Computed values

* Ni-terminated δ-Ni2Si(100) with Nb substituted for one Si atom 0.6 Å below the surface, lattice constants ordered b < a < c: RPBE on rescaled rev-vdW-DF2 geometries (remark: the same calculation in rev-vdW-DF2 missed its lab check on pure metals; the clean slab may be magnetic) substitutional energy of Nb at the Si site (μ_Nb and μ_Si from the pure solids) 1.75 eV
* Be at an Ru site in a-Ru37Ta37N26, mean value over the sites sampled: RPBE on r2SCAN geometries (remark: not checked against measurements; a learned potential made the glass; only 2 sites gave a value) E_sub with μ_Be and μ_Ru set to the bulk elements 0.20 eV
* Sb on Ru's site in amorphous Ru80P20, mean over sites: RPBE on r2SCAN geometries (remark: not checked against measurements; a learned potential made the glass) E_sub with μ_Sb and μ_Ru set to the bulk elements 0.30 eV
* Ir in place of one Si atom 4.2 Å below the Si-terminated TaSi2(10-12) surface: BEEF-vdW on rescaled rev-vdW-DF2 geometries (remark: the same calculation in rev-vdW-DF2 missed its lab check on pure metals) substitutional energy of Ir at the Si site (μ_Ir and μ_Si from the pure solids) 1.26 eV
* Si/Ti-terminated (131) surface of C54-structured TiSi2 containing one Nb-on-Si point defect at a depth of 0.5 Å, a < b < c setting: RPBE on rescaled rev-vdW-DF2 geometries (remark: the same calculation in rev-vdW-DF2 missed its lab check on pure metals) substitutional energy of Nb at the Si site (μ_Nb and μ_Si from the pure solids) 0.31 eV, energy change on moving the impurity to this site from an equivalent site 4.6 Å below the surface -1.11 eV
* Nb at an Ti site in a-Ti42Si8N50, mean value over the sites sampled: r²SCAN (remark: not checked against measurements; a learned potential made the glass) E_sub with μ_Nb and μ_Ti set to the bulk elements 1.19 eV
* Re at an Ru site in a-Ru50Ti50, mean value over the sites sampled: r²SCAN (remark: not checked against measurements; a learned potential made the glass) E_sub with μ_Re and μ_Ru set to the bulk elements 0.61 eV
* Zr on Ta's site in amorphous Ta75Si25, mean over sites: RPBE on r2SCAN geometries (remark: not checked against measurements; a learned potential made the glass) E_sub with μ_Zr and μ_Ta set to the bulk elements 0.36 eV